| formula | space group | method | remark | net magnetic moment [μB/atom] |
|---|---|---|---|---|
| As1 Cd1 Pt5 | P4/mmm | DFT (r2SCAN) | - | 0.00 |
| cubic calcium indium sulfide | - | DFT (r2SCAN) | - | 0.00 |
| Pt5 Ti3 | Ibam | DFT (r2SCAN) | - | 0.00 |
| Eu1 S2 Si2 | P$\bar{3}$m1 | DFT (r2SCAN) | - | 1.39 |
| LiInMo2O8 | C2/c | DFT (r2SCAN) | - | 0.00 |
| Ba1 Be3 H2 O4 | Ama2 | DFT (r2SCAN) | - | 0.00 |
| cubic potassium bismuthate | Pn$\bar{3}$ | DFT (r2SCAN) | - | 0.00 |
| Co2 I1 Pr2 | P6$_3$/mmc | DFT (r2SCAN) | 4f moments left out; the magnetic order is undecided | 0.52 |
| As4 I1 Na1 O6 | P6/mmm | r2SCAN+rVV10 | - | 0.00 |
| vacancy-ordered double perovskite potassium hexachloropalladate(IV) | Fm$\bar{3}$m | vdW-DF-cx | - | 0.00 |
| Ba3 F2 S2 | R$\bar{3}$m | r2SCAN+rVV10 | - | 0.00 |
| KVO$_3$·H$_2$O | Pna2$_1$ | DFT (r2SCAN) | - | 0.00 |
| Ca2 Nb1 O6 Sc1 | R3 | DFT (r2SCAN) | - | 0.00 |
| HgCrO4 | Cmcm | r2SCAN+rVV10 | - | 0.00 |
| B1 yttrium monotelluride | - | DFT (r2SCAN) | - | 0.00 |
| Cu1 Hf2 Si6 | Cmmm | DFT (r2SCAN) | - | 0.00 |